Simulation summary

Ru2HgSi (No. 123) | GGA-PBE (remark: without LO-TO splitting) | top zone-centre optical mode 323 cm-1
HfZr2CN2 (I4mm) | SevenNet-0 (machine-learned potential) (remark: without LO-TO splitting) | top zone-centre optical mode 573 cm-1
AuCuAl2 (P21/m) | PET-MAD-S 1.6 (machine-learned potential) (remark: without LO-TO splitting) | top zone-centre optical mode 346 cm-1
ordered NbAs0.5P0.5 (No. 8) | PET-OMat-S (machine-learned potential) (remark: without LO-TO splitting) | top zone-centre optical mode 384 cm-1
BiSb3Se3Te3 (No. 8) | PET-MAD-S 1.6+D3(BJ) (machine-learned potential) (remark: without LO-TO splitting) | top zone-centre optical mode 193 cm-1
Ca2Ge2Se3Te3 (No. 8) | PET-OMAD-S (machine-learned potential) (remark: without LO-TO splitting) | top zone-centre optical mode 209 cm-1
InGaSeTe (No. 160) | PBE+D3(BJ) (remark: without LO-TO splitting) | top zone-centre optical mode 246 cm-1
PdNiBi2 (P-3m1) | GGA-PBE (remark: without LO-TO splitting) | top zone-centre optical mode 185 cm-1
Ta2WMo2 (No. 12) | EAM (force field) (remark: without LO-TO splitting) | top zone-centre optical mode 241 cm-1
InGaNAs (R3m) | PET-MAD-S 1.6 (machine-learned potential) (remark: without LO-TO splitting) | top zone-centre optical mode 509 cm-1
ordered W0.5Mo0.5N (No. 58) | PET-MAD-S 1.6 (machine-learned potential) (remark: without LO-TO splitting) | top zone-centre optical mode 632 cm-1
FeCoPt2 (No. 47) | GGA-PBEsol (remark: without LO-TO splitting) | top zone-centre optical mode 238 cm-1